Calculations on the (110) surface plane of Ga₂AuSc₃ (space group P4/mmm) (slab thickness = 7.2 Å) with HSE06 (remark: doubtful) yield a density of states within about 0.2 eV of the Fermi level of 0.467 states/eV per atom. With r2SCAN, we obtain for the (010) surface plane of Ag₂AsS₃ (space group Imm2) (slab thickness = 11.4 Å) a density of states within about 0.2 eV of the Fermi level of 0.338 states/eV per atom. Calculations on the (001) surface plane of AlFe₂ (space group I4₁/amd) (slab thickness = 22.3 Å) with PBEsol yield a density of states within about 0.2 eV of the Fermi level of 0.804 states/eV per atom, a spin polarisation near the Fermi level of -44.33 % and a largest spin moment on one atom of 2.296 μB. With r2SCAN+rVV10, we obtain for the (11-20) surface plane of CoIr (space group P-6m2) (slab thickness = 6.6 Å) a density of states within about 0.2 eV of the Fermi level of 0.895 states/eV per atom, a spin polarisation near the Fermi level of -25.92 % and a largest spin moment on one atom of 2.236 μB. With PBEsol, we obtain for Pd₄Nb (space group I4/m) a density of states within about 0.2 eV of the Fermi level of 0.782 states/eV per atom, a shear modulus (Hill average) of 79.52 GPa, a Young's modulus (Hill average) of 212.7 GPa, an elastic constant C11 of 304.7 GPa, an elastic constant C12 of 158.1 GPa and an elastic constant C13 of 187.6 GPa. With HSE06, we obtain for the (110) surface of PtHg (space group P4/mmm) (8.4 Å film) a density of states within about 0.2 eV of the Fermi level of 0.233 states/eV per atom. With r2SCAN, we obtain for the (100) surface of MnGa3 (space group P42/mnm) (6.2 Å film) a density of states within about 0.2 eV of the Fermi level of 0.416 states/eV per atom, a spin polarisation near the Fermi level of 21.17 % and a largest spin moment on one atom of 4.203 μB. With HSE06, we obtain for the (001) surface plane of Nb₂Ti₃ (space group I4/mmm) (slab thickness = 14.5 Å) a density of states within about 0.2 eV of the Fermi level of 1.418 states/eV per atom. Calculations on the (001) surface plane of MoTi₄ (space group P2₁/m) (slab thickness = 8.0 Å) with r2SCAN+SOC yield a density of states within about 0.2 eV of the Fermi level of 1.655 states/eV per atom. With r2SCAN+SOC, we obtain for the (110) surface plane of Mo₄W₃Nb₄ (space group C2/m) (slab thickness = 4.4 Å) a density of states within about 0.2 eV of the Fermi level of 1.071 states/eV per atom. With HSE06, we obtain for the (100) surface plane of La₄SrTe₅ (space group I4/mmm) (slab thickness = 4.5 Å) a density of states within about 0.2 eV of the Fermi level of 0.817 states/eV per atom. Calculations on the (11-20) surface of Ba2Pd6SiAs (space group R-3m) (10.0 Å film) with LDA yield a density of states within about 0.2 eV of the Fermi level of 0.295 states/eV per atom. With r2SCAN+SOC, we obtain for Ga₂TaTi₃C₂ (space group P3m1) a density of states within about 0.2 eV of the Fermi level of 0.351 states/eV per atom. Calculations on the (100) surface plane of CoRu₃Sc₄ (space group I4/mmm) (slab thickness = 4.4 Å) with PBEsol yield a density of states within about 0.2 eV of the Fermi level of 1.113 states/eV per atom, a spin polarisation near the Fermi level of -35.66 % and a largest spin moment on one atom of 1.214 μB. With PBEsol, we obtain for the (100) surface plane of Zn₃CaGe₂ (space group C2/m) (slab thickness = 14.4 Å) a density of states within about 0.2 eV of the Fermi level of 0.331 states/eV per atom. Calculations on the (010) surface plane of Zn₆MnMg (space group Amm2) (slab thickness = 8.3 Å) with r2SCAN yield a density of states within about 0.2 eV of the Fermi level of 0.401 states/eV per atom, a spin polarisation near the Fermi level of -14.31 % and a largest spin moment on one atom of 3.573 μB.